DFT results

When an O atom (bonded to 2 In and 1 Ga; 2.95 Å from the defect) at an O vacancy (charge 0; the missing O was bonded to 2 In and 2 Ga; nearest metals In at 1.7 Å, Ga at 1.7 Å, In at 2.1 Å, Ga at 2.9 Å and Ga at 3.6 Å) in amorphous In-Ga oxide (In:Ga = 2:1) is calculated with r2SCAN meta-GGA (remark: such values missed their lab check; a learned potential made the glass; includes a lasting rearrangement of the glass), the quadrupole coupling C_Q of ¹⁷O is 5.11 MHz and the field-gradient asymmetry η is 0.07.
When the reaction Cu(P(CH3)3)(acac)* → Cu(CH3C(O)CHC(CH2)O)(P(CH3)3)* + H* on Cu(111) (acac: acetylacetonate) is calculated with r2SCAN+rVV10//rev-vdW-DF2 (remark: this method puts whole depositions too far uphill), the reaction energy (each species adsorbed separately) is 0.06 eV.
When B_ad on the (10-11) face of Ru (B coverage 1.5 atoms/nm², lowest-energy site) is calculated with r2SCAN+rVV10 on rescaled rev-vdW-DF2 geometries (remark: the same calculation in rev-vdW-DF2 missed its lab check on pure metals), the adsorption energy (B taken from gaseous BH3 minus 3/2 H2, negative if exothermic) is -2.36 eV.
When the aqueous cleavage of the Si-O bond of Si(NH2)2(OH)-OSiH3 (a cluster model of silicon oxynitride) by water (helped by NH3) (3 further explicit waters, etchant at 1 mol/L, associative path) is calculated with LC-ωPBE-D3(BJ)/SMD//B3LYP-D4 (remark: this method missed its lab check; probably overstates the barrier, as another protonated group would leave first), the Gibbs energy barrier at 25 °C (largest rise from the reactants or any minimum reached first) is 77.3 kJ/mol and the log10 of the Eyring rate per bond in s⁻¹ (25 °C, 1 mol/L of etchant) is -0.7.
We ran r2SCAN meta-GGA on diffusion of the pair of substitutional Zr and a vacancy on Si sites along the (114)[1-10] symmetric tilt grain boundary in C11b WSi2 (remark: not checked against measurements; may be too low, as the bulk's cell is small) and found that its segregation energy from the same defect in bulk WSi2 (negative if bound) is -4.66 eV.
When SiH2I2 adsorbate on a clean AlN(10-10) substrate (molecular adsorption, coverage 1.08 nm⁻²) is calculated with r2SCAN+rVV10 (remark: at best metastable, as a reacted form is lower in r2SCAN+rVV10), the deformation energy of the surface is 1.12 eV, the deformation energy of the adsorbate is 2.95 eV, the interaction energy of the deformed adsorbate and surface is -7.36 eV, the nonlocal dispersion term of the adsorption energy is -0.47 eV, the zero-point energy change on adsorption is 0.05 eV and the highest harmonic wavenumber of the adsorbate is 2274 cm-1.
We ran harmonic transition-state theory on rev-vdW-DF2 on the dissociative step Si2H6* → 2 SiH3* on the Si-terminated NbSi2(10-12) slab precovered to 9.1 Cl nm⁻² (A = 1.53 nm²) (remark: this method missed its lab check on clean surfaces' barriers; the surface itself rearranges; the layer rearranges into a lower form than its reference; an adsorbed state may be short-lived; it may split as it lands; the layer has a lower arrangement that the search missed; counts from the reactant's rearranged layer; the top may be too high, as its layer is in a higher form than the reactant's; the search may have missed a lower arrangement of the layer; may include a further rebuilding of the surface; getting through the layer probably has a higher barrier; only an estimate, as no saddle converged) and found that its log10 of the forward rate constant in s⁻¹ (200 °C) is -4.7, its log10 of the forward rate constant in s⁻¹ (300 °C) is -2.2 and its log10 of the forward rate constant in s⁻¹ (400 °C) is -0.5.
When the reaction [Rh(NH3)3(H2O)3]³⁺ + NH3 ⇌ [Rh(NH3)4(H2O)2]³⁺ + H2O in aqueous solution is calculated with r2SCAN-D4/SMD//B3LYP-D4 with 12 explicit outer waters (remark: the same calculation in ωB97M-V/SMD missed its lab check; the method's mean absolute error on like measurements is 2.9 log units), the log10 of the binding constant at 25 °C is 9.3.
We ran r2SCAN+rVV10 on a slab model of the antipolar orthorhombic Pbca ZrO2 (001) surface (free-standing, 6 cation layers) (hkl for a 10.1 × 5.3 × 5.1 Å cell, ε_biax = +1.5%, bare) (remark: not checked against measurements; it may have no barrier to the lower form; only metastable) and found that its surface stress along the cell's 5.34 Å edge (positive if tensile) is 0.41 N/m, its surface stress perpendicular to the cell's 5.34 Å edge (positive if tensile) is -3.13 N/m and its magnitude of the shear surface stress along the cell's 5.34 Å edge is 0.01 N/m.
When NbAl3 (I4/mmm) (D022 structure, in biaxial tension in (100), equal strains in the plane, free along its normal) is calculated with r2SCAN meta-GGA, the volume change (at 0.8% biaxial strain) is 1.1 %, the volume change (at 2% biaxial strain) is 2.9 %, the volume change (at 4% biaxial strain) is 5.7 %, the volume change (at 6% biaxial strain) is 8.4 % and the volume change (at 8% biaxial strain) is 11.0 %.
When a pair made of an yttrium dopant on a zirconium site and a lanthanum dopant on a hafnium site in ordered Hf0.5Zr0.5O2 (Pc, no. 7) (polar orthorhombic phase, Hf and Zr in alternate (001) planes, charge -1, spin 1/2, about C1 symmetry, nucleus: O with 1 Hf at 2.02 Å, 1 Zr at 2.15 Å, 1 O at 2.28 Å and 1 La at 2.53 Å, 2.28 Å from the atom with the most spin) is calculated with HSE06 hybrid DFT (remark: this charge is never the stable one; the defect's images may have set the spin's place), the net p spin on the atom (in its PAW sphere) is 0.347 electrons.
When an iron interstitial defect in corundum (Al2O3) (spin state with total moment 3 μB for defect charge +1 and 2 μB for defect charge 0) is calculated with HSE06 hybrid DFT (remark: such barriers missed their lab check, and real ones can be far lower), the classical capture barrier from the configuration-coordinate curves (electron capture at charge +1) is 0.01 eV and the Marcus capture barrier (electron capture at charge +1) is 0.00 eV.
When an O atom (neighbours Zn at 1.94 Å (which has 3 O), Zn at 1.98 Å (4 O), Zn at 2.05 Å (4 O), Zn at 2.25 Å (3 O); 2.91 Å from the defect) at an O vacancy (charge 0; the missing O was bonded to 1 In and 3 Zn; nearest metals Zn at 1.5 Å, Zn at 2.0 Å, Zn at 2.4 Å, In at 2.5 Å and Zn at 3.1 Å) in amorphous ternary oxide containing indium and zinc in a mole ratio of 1 to 5 is calculated with HSE06 ΔSCF on r2SCAN geometries (remark: not checked against measurements; a learned potential made the glass), the core-level O 1s binding-energy shift (relative to its element's mean in the defect-free film) is -0.38 eV.
When an In atom (bonded to 5 O; 3.43 Å from the defect) at an O vacancy holding one H (charge +1; as H on metal; the missing O was bonded to 2 Ga and 1 Zn; nearest metals Ga at 1.7 Å, Zn at 2.1 Å, Ga at 2.8 Å, Zn at 2.9 Å and In at 3.4 Å) in amorphous In-Ga-Zn oxide (In:Ga:Zn = 2:1:2) is calculated with r2SCAN meta-GGA (remark: such values missed their lab check, which had only other elements; a learned potential made the glass; includes a lasting rearrangement of the glass), the quadrupole coupling C_Q of ¹¹⁵In is 106 MHz and the field-gradient asymmetry η is 0.12.
When a regular Al–O bond near the a-Al2O3/SnO(001) interface (0.4 Å into the amorphous Al2O3 from interface 1, total charge 0, reaction: Al-O + H2 → Al-H + H-O) is calculated with r2SCAN+rVV10 + transition-state theory with a kT/h prefactor (remark: one path at one site in one model; an end point may not be fully relaxed; may include a change elsewhere in the stack; not checked against measurements), the log10 of the zero-point-corrected forward rate per second (at 125 °C) is 9.6 and the log10 of the zero-point-corrected forward rate per second (at 400 °C) is 11.2.
We ran r2SCAN+rVV10 on rev-vdW-DF2 geometries on an ordered monolayer of the phosphonic acid C11H26NO3P (R-PO(OH)2 → RPO3H* + ½ H2, R = 11-aminoundecyl) on bare Rh(111) (4.6 molecules per nm², 2 per cell) (remark: this kind of calculation missed its lab check; such changes were mostly too negative) and found that its change in work function on coating is -1.56 eV.
When an added carbon atom in amorphous Ru70Ta30 (in one cell, at the highest saddle of the easiest endless path, with nearby atoms Ru 1.98, Ru 1.98, Ru 2.04, Ru 2.09, Ta 2.21, Ta 2.55 Å away, without zero-point energy) is calculated with r2SCAN meta-GGA (remark: not checked against measurements; for H in metallic glasses such barriers are mostly above the measured ones; a learned potential made the glass), the activation energy of permeation (per atom, from diamond) is 0.97 eV and the activation energy of diffusion is 1.40 eV.
When a pair made of a lutetium dopant on a hafnium site and an indium dopant on a hafnium site in monoclinic HfO2 (P2_1/c, no. 14) (overall spin moment 1 μB when the defect charge is -1, 0 μB when it is -2, metastable arrangement when it is -1) is calculated with HSE06 hybrid DFT (remark: one charge is never the lowest (negative U); the pair isn't bound at some charges; from an extrapolated curve; such values missed their lab check), the relaxation energy (charge -1, from the geometry of charge -2) is 0.95 eV and the Huang Rhys factor (charge -1, from the geometry of charge -2) is 32.
We ran HSE06 hybrid DFT on a Si-centred dangling bond with O₂Si back-bonds near the interface of SiO2 on Si(001), model #2 (0.9 Å into the amorphous SiO2 from interface 1, total charge 0, reaction: Si-Cl + H2O → Si-OH + HCl) (remark: one path at one site in one model; not checked against measurements) and found that its forward barrier is 1.45 eV, its reverse barrier is 1.66 eV and its reaction energy (final less initial state) is -0.21 eV.
When Na on Sn's site next to interstitial H in alpha-SnO (P4/nmm) (charge 0, C1 symmetry, local vibrational mode: the highest of 3, mainly a stretch of O-H) is calculated with HSE06 at r2SCAN's lattice, the harmonic wavenumber is 3492 cm-1.
We ran r2SCAN with semicore states on an O atom (bonded to 3 Ga at 1.86 to 1.93 Å) in amorphous ternary oxide containing gallium and zinc in a mole ratio of 2 to 1 (defect-free, melt-quenched sample 4) (remark: such values missed their lab check; a learned potential made the glass) and found that its quadrupole coupling C_Q of ¹⁷O is 5.88 MHz.
We ran rev-vdW-DF2 on r2SCAN+rVV10 geometries on the reaction Si-Si + NH3 → Si-NH2 + H-Si of one molecule with one Si-Si bond in Si40O70 model of amorphous SiOₓ with x = 1.75 (for a typical Si–Si bond of 2.31 Å, with 3 O and 1 Si neighbors on the attacked atom and 3 O and 1 Si on the leaving atom, whose other bonds make angles of 104°, 112° and 113° with this bond) (remark: barely checked against measurements; the glass is a bond-switching model; other bonds change too; probably about 0.2 eV too low, to judge by coupled cluster on molecules) and found that its transition-state energy (relative to the free gas and the empty glass) is 3.30 eV.
When F on O's site in Si2N2O (Cmc21) (net spin 1 μB at charge 0 and 0 μB at charge -1, in a metastable form at charge 0) is calculated with r2SCAN meta-GGA (remark: one charge is never the lowest (negative U); it has rearranged away from the named sites; this method missed its lab check), the transition level above valence band (0/-1) is 2.32 eV and the transition level below conduction band (0/-1) is 3.31 eV.
When 3C-SiC (F-43m) with S on 1.56% of the Si sites (7.6×10²⁰ cm⁻³) (periodic array of neutral dopants, at the undoped r2SCAN lattice, site symmetry -43m, no spin-orbit coupling) is calculated with HSE06 on r2SCAN geometries (remark: this method missed its lab check; another form is close in energy, and other methods may prefer it), the optical effective mass (undoped host with as many electrons in rigid bands) is 0.362 m_e and the unscreened plasma energy (undoped host with as many electrons in rigid bands) is 2.40 eV.